First-principles data

r²SCAN+rVV10 run on C8H22MnSi2 (space group P-1) finished: nearest neighbours (C–H) = 1.09 Å, nearest neighbours (Si–C) = 1.87 Å, nearest neighbours (Mn–C) = 2.16 Å
r²SCAN run on SnAgEr (space group P6_3mc) finished: absorption of a small sphere in water (400 to 700 nm) = 13 μm²/μm³, absorption of a small sphere in water (700 to 1350 nm) = 2.7 μm²/μm³
r²SCAN run on ErPm2Rb3O6 (space group C2/m) finished: formation energy = -2.9 eV per atom
r²SCAN+rVV10 run on Ba5P3H (space group P6_3/mcm) finished: calculated least direct gap = 0.98 eV
r²SCAN run on La2Ru2Ga2B (space group C2/m) finished: elastic constant (C46) = -13.2 GPa
r²SCAN+rVV10 run on ordered CsTe0.5S0.5 (space group Pnma) finished: formation energy = -1.1 eV per atom
r²SCAN run on Zn4As2P (space group Fd-3m) finished: field gradient Vzz (Zn) = -7.53 ×10²¹ V/m², field gradient's asymmetry (Zn) = 0.00, quadrupole coupling size (Zn) = 22.2 MHz, highest NQR line (Zn) = 6.66 MHz, field gradient Vzz (As) = 7.93 ×10²¹ V/m², field gradient's asymmetry (As) = 0.00
r²SCAN+U shifted to the HSE06 gap run on ilmenite-type MnNiO3 finished: refractive index at 589 nm (across c) = 2.70, refractive index at 589 nm (along c) = 2.64
r²SCAN run on UGeSe (space group I4/mmm) finished: field gradient Vzz (Ge) = -23.7 ×10²¹ V/m², field gradient's asymmetry (Ge) = 0.55, quadrupole coupling size (Ge) = 112 MHz, highest NQR line (Ge) = 18.3 MHz, field gradient Vzz (Se) = -2.03 ×10²¹ V/m², field gradient's asymmetry (Se) = 0.00
r²SCAN run on Ru6NbY5 (space group Immm) (remark: metallic, and in good metals electrons carry most of the heat) finished: bulk over shear modulus = 2.28, longitudinal sound speed = 5.02 km/s, transverse sound speed = 2.64 km/s, mean sound speed = 2.95 km/s, Debye temperature = 330 K, minimum lattice thermal conductivity = 0.81 W/(m K)
r²SCAN+rVV10 run on TlScSn2Cl8 (space group P-1) finished: electrons per atom (filled shells, Sn 5p) = 1.3, electrons per atom (filled shells, Cl 3p) = 5.4, band centre from the valence band top (filled shells, Cl 3p) = -2.29 eV
r²SCAN+U run on TiFeMgO4 (space group P4_122) finished: electron effective mass = 9.10 electron masses
r²SCAN run on Zr2IrAl8 (space group P4/mmm) finished: calculated band gap with spin-orbit coupling = 0.00 eV
r²SCAN+rVV10 run on C7H6BrNO (space group P2_12_12_1) finished: mean Bader charge (C) = 0.08 e, mean Bader charge (H) = 0.17 e, mean Bader charge (O) = -0.79 e, mean Bader charge (N) = -0.68 e, mean Bader charge (Br) = -0.10 e
r²SCAN run on NbLiK2O4 (space group P2_1/c) finished: calculated band gap = 5.0 eV
r²SCAN run on ZrIrZn11 (space group C2/m) finished: states at the Fermi level = 0.29 per eV per atom
r²SCAN run on PtPd2Sr6 (space group Pnnm) finished: nearest neighbours (Sr–Pt) = 2.98 Å, nearest neighbours (Sr–Pd) = 3.03 Å
r²SCAN run on In2Mg9Ba (space group I4_1/amd) finished: field gradient Vzz (Ba) = -1.73 ×10²¹ V/m², field gradient's asymmetry (Ba) = 0.00, quadrupole coupling size (Ba) = 9.88 MHz, highest NQR line (Ba) = 4.94 MHz, field gradient Vzz (In) = -5.08 ×10²¹ V/m², field gradient's asymmetry (In) = 0.48
HSE06 run on niobium dioxide chloride (space group Pnma) finished: calculated band gap = 3.5 eV
r²SCAN+rVV10 run on C18H18N8NiO2 (space group P-1) finished: hole mass (at 20° from [101]) = 12 m_e, hole mass (at 17° from a) = 24 m_e
r²SCAN run on AgNa3Cl4 (space group I4/mmm) finished: electron mass (in the ab plane) = 0.40 m_e, electron mass (along c) = 0.51 m_e
r²SCAN run on Ga2Au3Mg3 (space group C2/m) finished: states at the Fermi level = 0.32 per eV per atom
HSE06 run on Rb3ClF2 (space group Immm) finished: calculated band gap = 6.4 eV
r²SCAN run on CuPt5Ni6 (space group Immm) finished: magnetic moment = 0.6 μB per atom
r²SCAN run on Nb2Si (space group Pnma) finished: mean Bader basin volume (Nb) = 15.7 Å³, mean Bader basin volume (Si) = 18.2 Å³
r²SCAN run on LaNiIn5 (space group P4/mmm) finished: states at the Fermi level per eV per atom of its element (La 5d) = 0.54, states at the Fermi level per eV per atom of its element (La 4f) = 0.18, states at the Fermi level per eV per atom of its element (Ni 3d) = 0.51, states at the Fermi level per eV per atom of its element (In 5s) = 0.083, states at the Fermi level per eV per atom of its element (In 5p) = 0.32
r²SCAN+U shifted to the HSE06 gap run on CaCoCmO4 (space group I4mm) finished: refractive index at long wavelengths = 2.26, electronic permittivity = 5.09, refractive index at 589 nm = 2.36, birefringence at long wavelengths = 0.050, birefringence at 589 nm = 0.037, onset of direct absorption at 1 per μm = 3.04 eV
r²SCAN run on ZnCo5 (space group C2/m) finished: electrons per atom (filled shells, Co 3d) = 7.8, band centre from the Fermi level (filled shells, Co 3d) = -2.87 eV, electrons per atom (filled shells, Zn 3d) = 9.9, band centre from the Fermi level (filled shells, Zn 3d) = -7.78 eV
r²SCAN run on Au4La (space group I4/mmm) finished: width of hyperbolic range = 0.00 eV, mean interband ε2 from 800 to 2500 nm = 29
r²SCAN run on Sn3AlAu4Sr2 (space group P-4m2) finished: width of hyperbolic range = 0.00 eV, mean interband ε2 from 800 to 2500 nm = 24
r²SCAN run on Sn4Au3MgBa2 (space group P-4m2) finished: mean Bader charge (Ba) = 1.30 e, mean Bader charge (Mg) = 1.47 e, mean Bader charge (Au) = -1.08 e, mean Bader charge (Sn) = -0.21 e
r²SCAN+rVV10 run on La3PSe2 (space group P-3m1) finished: resistivity times mean free path along worst axis = 17.8 ×10⁻¹⁶ Ω m²